Crystal, Case, Theory, Remark, Result
amorphous indium-zinc oxide (1:2 In:Zn), "O atom (bonded to 1 In and 3 Zn; 3.10 Å from the defect) at an O vacancy (charge 0; the missing O was bonded to 1 In and 3 Zn; nearest metals In at 1.9 Å, Zn at 2.0 Å, Zn at 2.5 Å, Zn at 2.6 Å and Zn at 3.3 Å)", DFT (r2SCAN), such values missed their lab check; a learned potential made the glass; the structure isn't a minimum in HSE06; includes a lasting rearrangement of the glass, electric quadrupole coupling constant C_Q of the O-17 nucleus 2.80 MHz; asymmetry η_Q of the quadrupole coupling tensor 0.83
amorphous InGaZnO4, "O atom (bonded to 1 In, 1 Ga and 2 Zn; 2.65 Å from the defect) at an O vacancy holding one H (charge -1; as H on metal; the missing O was bonded to 2 In, 1 Ga and 1 Zn; nearest metals In at 1.6 Å, In at 2.0 Å, Zn at 2.2 Å, Ga at 3.3 Å and Ga at 3.4 Å)", DFT (r2SCAN), "such values missed their lab check; a learned potential made the glass; metals trap two of the electrons, and in HSE06 such forms are almost never as stable as charge +1; the sign means little, as η is near 1", electric quadrupole coupling constant C_Q of the O-17 nucleus 3.70 MHz; asymmetry η_Q of the quadrupole coupling tensor 0.93
non-crystalline In–Ga–Zn oxide with [In]:[Ga]:[Zn] = 3:1:2, "O atom (bonded to 2 Ga and 1 Zn; 2.56 Å from the defect) at an O vacancy (charge +2; the missing O was bonded to 1 In, 1 Ga and 2 Zn; nearest metals Ga at 1.9 Å, In at 2.4 Å, Zn at 2.4 Å, Zn at 2.9 Å and Zn at 3.0 Å)", LAK on r²SCAN geometries, such values missed their lab check; a learned potential made the glass; includes a lasting rearrangement of the glass, electric quadrupole coupling constant C_Q of the O-17 nucleus 3.03 MHz
amorphous indium-gallium oxide (3:1 In:Ga), "O atom (bonded to 2 In and 2 Ga; to 1 In and 2 Ga without the defect; 2.63 Å from the defect) at an O vacancy holding one H (charge -1; as H on metal; the missing O was bonded to 1 In and 2 Ga; nearest metals Ga at 1.7 Å, Ga at 1.9 Å, In at 2.0 Å, In at 3.2 Å and Ga at 3.2 Å)", DFT (r2SCAN), "such values missed their lab check; a learned potential made the glass; it may ionize in a larger cell; metals trap two of the electrons, and in HSE06 such forms are almost never as stable as charge +1", electric quadrupole coupling constant C_Q of the O-17 nucleus -2.32 MHz; asymmetry η_Q of the quadrupole coupling tensor 0.22